Simulation summary

We ran DFT-PBEsol on Ru2PtNi (space group P-6m2, hexagonal) and found that its lattice parameter a is 2.686 angstrom, its lattice parameter c is 8.427 angstrom, its ρ_calc is 14.38 g cm⁻³ and its mean NN distance is 2.563 angstrom.
We ran DFT-PBE on Ba2RuNbO6 (space group P4/mmm, tetragonal) (+0.8% (110) biaxial strain) and found that its lattice parameter a is 4.104 angstrom, its lattice parameter c is 8.160 angstrom, its ρ_calc is 6.823 g cm⁻³, its mean NN distance is 2.180 angstrom, its shortest O–neighbor distance in the first coordination shell is 1.981 angstrom and its longest center-to-vertex distance in the O coordination polyhedron is 2.099 angstrom.
We ran DFT-PBE on HfTi2N3 (space group Immm, orthorhombic) (+2.4% [100] uniaxial strain) and found that its lattice parameter a is 3.162 angstrom, its b-axis lattice constant is 4.344 angstrom, its lattice parameter c is 9.189 angstrom, its ρ_calc is 8.322 g cm⁻³, its mean NN distance is 2.161 angstrom and its shortest Ti–neighbor distance in the first coordination shell is 2.156 angstrom.
When MgTaNbO6 (space group P42nm, tetragonal) (+2.25% (001) biaxial strain) is calculated with DFT-PBEsol, the lattice parameter a is 4.832 angstrom, the lattice parameter c is 9.049 angstrom, the ρ_calc is 6.196 g cm⁻³, the mean NN distance is 1.991 angstrom, the shortest Mg–neighbor distance in the first coordination shell is 2.117 angstrom and the longest center-to-vertex distance in the Mg coordination polyhedron is 2.140 angstrom.
We ran DFT-PBEsol on ordered In0.5Ga0.5N (space group Pmc21, orthorhombic) and found that its lattice parameter a is 3.339 angstrom, its b-axis lattice constant is 5.844 angstrom, its lattice parameter c is 5.451 angstrom, its ρ_calc is 6.638 g cm⁻³ and its mean NN distance is 1.998 angstrom.
When MgZn2O3 (space group Cmc21, orthorhombic) is calculated with DFT-PBEsol, the lattice parameter a is 9.739 angstrom, the b-axis lattice constant is 5.623 angstrom, the lattice parameter c is 5.196 angstrom, the ρ_calc is 4.740 g cm⁻³ and the mean NN distance is 1.970 angstrom.
When CaMgZn4As4 (space group P2/m, monoclinic) (-2.4% (001) biaxial strain) is calculated with DFT-PBEsol, the lattice parameter a is 6.636 angstrom, the b-axis lattice constant is 3.987 angstrom, the lattice parameter c is 7.155 angstrom, the ρ_calc is 5.488 g cm⁻³, the mean NN distance is 2.549 angstrom and the shortest Zn–neighbor distance in the first coordination shell is 2.457 angstrom.
When Mn2FeNi3 (space group Pmmm, orthorhombic) is calculated with DFT-PBEsol, the lattice parameter a is 2.628 angstrom, the b-axis lattice constant is 3.327 angstrom, the lattice parameter c is 7.837 angstrom, the ρ_calc is 8.285 g cm⁻³, the mean NN distance is 2.484 angstrom and the shortest Fe–neighbor distance in the first coordination shell is 2.469 angstrom.
We ran DFT-PBEsol on InAl5N5Sb (space group P3m1, trigonal) and found that its lattice parameter a is 3.167 angstrom, its lattice parameter c is 18.59 angstrom, its ρ_calc is 4.540 g cm⁻³, its mean NN distance is 1.985 angstrom, its shortest Sb–neighbor distance in the first coordination shell is 2.874 angstrom and its longest center-to-vertex distance in the Sb coordination polyhedron is 3.439 angstrom.
When Ni3Sn2Sb2 (space group C2/m) is calculated with DFT-PBEsol, the lattice parameter a is 12.09 angstrom, the b-axis lattice constant is 4.019 angstrom, the lattice parameter c is 5.309 angstrom, the ρ_calc is 8.771 g cm⁻³, the mean NN distance is 2.575 angstrom and the lattice angle β of the conventional cell is 105.4 °.
We ran DFT-PBE on In2AlPAs2 (space group Cm, monoclinic) (under 2 GPa pressure) and found that its lattice parameter a is 13.78 angstrom, its b-axis lattice constant is 4.165 angstrom, its lattice parameter c is 5.894 angstrom, its ρ_calc is 4.746 g cm⁻³, its mean NN distance is 2.460 angstrom and its shortest Al–neighbor distance in the first coordination shell is 2.355 angstrom.
When SnPtTe4 (space group P2/m, monoclinic) (-1% [010] uniaxial strain) is calculated with PBE+D3(BJ), the lattice parameter a is 5.401 angstrom, the b-axis lattice constant is 4.098 angstrom, the lattice parameter c is 7.284 angstrom, the ρ_calc is 8.492 g cm⁻³, the mean NN distance is 2.771 angstrom and the shortest Sn–neighbor distance in the first coordination shell is 2.961 angstrom.